Q: What does r2SCAN with HSE06 band edges give for H(i) in HgCdO2 (No. 166)?
A: The transition level ε(0/1+) measured from the VBM is 1.85 eV and the donor ionization energy (0/1+) is 0.06 eV.